Computed values

formula, space group, system, method, γ_surf [J/m²]
La₃GeTe₂, I4/mmm, (001) surface, r²SCAN+rVV10, 0.45
La₃Ge₂, R-3, (0001) surface, GGA-PBEsol, 0.80
Li₃LaSb₂, P-3m1, (0001) surface, r²SCAN, 0.49
IrInSn, F-43m, (110) surface, r²SCAN+rVV10, 1.29
Fe₃Al₂Si₄, Cmcm, "(043) surface, treated as non-magnetic", r²SCAN, 2.11
La₈Ta₆SiTeO₃₂, P1, (010) surface, r²SCAN, 0.99
KSn₂I₄Br, Cmcm, (110) surface, r²SCAN, 0.05
RhPdBi2, P-3m1, (11-20) surface, r²SCAN+rVV10, 1.07